Relaxed structures from a DFT study of the reaction Si2H6* → SiH3SiH2* + H* on Si-terminated Mo3Si(110) precovered with 3.0 CO per nm²

They can include metastable forms and reference structures, such as a clean host or a free molecule. Learned potentials proposed many of the starting structures, and made any amorphous part.

A slab (C4Mo48O4Si24), relaxed in rev-vdW-DF2 with the first 32 atoms held:
80
Lattice="11.9807 0 0 -3.9936 11.2955 0 0 0 25" pbc="T T F"
Si 5.99 0 6
Si 9.984 1.412 6
Si 1.997 2.824 6
Si 5.99 4.236 6
Si -1.997 5.648 6
Si 1.997 7.06 6
Si 5.99 8.472 6
Si -1.997 9.884 6
Mo 0.499 0.706 6.865
Mo 3.494 0.706 6.865
Mo -0.499 3.53 6.865
Mo 8.486 3.53 6.865
Mo 4.493 6.354 6.865
Mo 7.488 6.354 6.865
Mo 0.499 9.178 6.865
Mo 3.494 9.178 6.865
Mo 7.987 0.706 7.729
Mo 5.99 2.118 7.729
Mo 3.994 3.53 7.729
Mo 1.997 4.942 7.729
Mo 0 6.354 7.729
Mo -1.997 7.766 7.729
Mo 7.987 9.178 7.729
Mo 5.99 10.589 7.729
Mo 1.498 2.118 8.594
Mo 10.483 2.118 8.594
Mo 6.489 4.942 8.594
Mo 9.485 4.942 8.594
Mo 2.496 7.766 8.594
Mo 5.491 7.766 8.594
Mo -1.498 10.589 8.594
Mo 1.498 10.589 8.594
Si 3.981 1.41 9.425
Si 7.999 2.826 9.425
Si -0.01 4.24 9.437
Si 3.99 5.661 9.428
Si 7.989 7.05 9.438
Si -0.002 8.481 9.438
Si 3.997 9.87 9.428
Si -3.984 11.291 9.437
Mo 9.458 0.597 10.317
Mo 6.555 0.798 10.312
Mo 5.425 3.438 10.312
Mo 2.523 3.639 10.317
Mo 1.401 6.305 10.313
Mo -1.457 6.429 10.32
Mo -2.536 9.102 10.32
Mo 6.586 9.227 10.313
Mo 0 2.118 11.148
Mo 5.981 6.332 11.149
Mo 2.006 9.199 11.149
Mo 2.006 0.726 11.16
Mo 9.975 3.509 11.16
Mo 7.97 4.911 11.151
Mo 3.994 7.766 11.157
Mo 0.018 10.62 11.151
Mo 4.448 2.068 12.115
Mo 7.532 2.168 12.115
Mo 3.555 5.036 12.069
Mo 4.432 10.496 12.069
Mo 8.388 7.615 12.236
Mo -0.401 7.916 12.236
Mo 0.402 4.811 12.265
Mo 7.585 10.72 12.265
Si 6.038 0.07 12.688
Si 9.932 1.351 12.684
Si 2.049 2.884 12.684
Si 5.942 4.166 12.688
Si -1.955 5.703 12.662
Si 1.952 6.979 12.661
Si 6.035 8.553 12.661
Si -2.038 9.828 12.662
C 0.508 4.801 14.288
C 8.37 7.603 14.26
C -0.382 7.927 14.26
C 7.48 10.731 14.288
O 0.544 4.785 15.443
O 8.348 7.583 15.415
O -0.36 7.947 15.416
O 7.445 10.748 15.443
